With LAK on r²SCAN geometries, we obtain for an O atom (bonded to 1 In, 1 Ga and 1 Zn; 1.82 Å from the defect) at an O vacancy (charge +2; the missing O was bonded to 3 In and 1 Ga; nearest metals Ga at 2.0 Å, In at 2.3 Å, In at 2.4 Å, In at 2.9 Å and In at 3.5 Å) in amorphous indium gallium zinc oxide with an atomic ratio of In:Ga:Zn = 10:1:1 (remark: such values missed their lab check; a learned potential made the glass; includes a lasting rearrangement of the glass) a ¹⁷O QCC (C_Q) of 3.87 MHz.